Calculated properties

RPBE at r2SCAN's lattice predicts that N on O's site in HfZrO4 [Pc] (polar orthorhombic phase, Hf and Zr in alternate (001) planes, charge +2, at a 3-fold site of O, C1 symmetry) has a d(N–O) at the defect of 1.407 angstrom.